Within r2SCAN, Bi1 Cd2 Cl1 (R3̄m, rhombohedral) is found to have a density of states N(E) averaged over approximately E_F ± 0.2 eV of 0.270 states/eV per atom and a ⟨v_F⟩ of 7.168 10⁵ m/s.
Within LDA (VWN), Co1 Mn3 (P4/mmm, tetragonal) (remark: doubtful) is found to have a density of states N(E) averaged over approximately E_F ± 0.2 eV of 1.233 states/eV per atom, a ⟨v_F⟩ of 1.923 10⁵ m/s, a spin polarization P close to the Fermi level of 71.27 % and a largest on-site spin moment of 2.523 Bohr magnetons.
Within LDA, N1 V1 (Fm3̄m, cubic) (keeping the NbN lattice) is found to have a density of states N(E) averaged over approximately E_F ± 0.2 eV of 1.191 states/eV per atom, a ⟨v_F⟩ of 3.267 10⁵ m/s and a largest on-site spin moment of 0.000 Bohr magnetons.
Within r2SCAN, Fe1 La1 Si1 (P4/nmm, tetragonal) (uniaxial ε_[110] = +1%, ε_⊥ = 0) is found to have a density of states N(E) averaged over approximately E_F ± 0.2 eV of 0.913 states/eV per atom, a strain-induced change in total energy of 1.332 meV per atom and a uniaxial stress (tension positive) of 2.055 GPa.
MgAgCu (Imma) was studied in LDA, where its density of states N(E) averaged over approximately E_F ± 0.2 eV equals 0.383 states/eV per atom.
Co1 Hf1 Pd1 Si2 (Cmme, orthorhombic) was studied in r2SCAN, where its density of states N(E) averaged over approximately E_F ± 0.2 eV equals 0.533 states/eV per atom.
Ca1 Y1 (Pm3̄m, cubic) was studied in vdW-DF-cx, where its density of states N(E) averaged over approximately E_F ± 0.2 eV equals 1.589 states/eV per atom and its ⟨v_F⟩ equals 2.417 10⁵ m/s.
Within PBE, B4 Co1 Fe1 Pt2 (Pm, monoclinic) is found to have a density of states N(E) averaged over approximately E_F ± 0.2 eV of 0.231 states/eV per atom.